Simulation summary

At the DFT-r2SCAN level, monoclinic Fe5CoAl6 (P2/m, no. 10) shows a shear modulus of 75.8 GPa, a Young's modulus of 188 GPa, a Poisson ratio of 0.24, a density of 5.61 g/cm³, a hydrostatic bulk modulus of 116 GPa and a universal anisotropy index of 2.8.
At the DFT-r2SCAN level, tetragonal MnGa2S4 (manganese gallium sulfide) (I-42m, no. 121) shows a shear modulus of 24.4 GPa, a Young's modulus of 62.5 GPa, a Poisson ratio of 0.28, a density of 3.54 g/cm³, a hydrostatic bulk modulus of 46.4 GPa and a universal anisotropy index of 1.6. Experimentally, MnGa2S4 (α, C2/c) has a density of 3.6 g/cm³ (X-ray density).
According to DFT-r2SCAN, FePd (P4/nmm) has a shear modulus of 50.2 GPa, a Young's modulus of 137 GPa, a Poisson ratio of 0.37, a density of 9.82 g/cm³, a hydrostatic bulk modulus of 172 GPa and a universal anisotropy index of 2.7.
At the r2SCAN+rVV10 level, rhombohedral Sr2AgP (R-3m, no. 166) shows a shear modulus of 17.5 GPa, a Young's modulus of 43.9 GPa, a Poisson ratio of 0.25, a density of 4.04 g/cm³, a hydrostatic bulk modulus of 28.8 GPa and a universal anisotropy index of 1.1.